DFT results

compound  symmetry  case  functional  remark  result
CdMgSSe  R3m  -  DFT-HSE06  -  computed smallest direct gap 2.179 eV
Ga2SeTe2  Imm2  biaxially strained by +2% in the (001) plane  DFT-r2SCAN  without LO-TO splitting  top optical phonon 260 cm-1
NaBiHf2O6  Imm2  -  MACE-MPA-0 (machine-learned potential)  -  energy of formation -2.8 eV/atom
GaAl2BN4  I-4  under an applied pressure of 6 GPa  PBE0  -  computed smallest direct gap 5.091 eV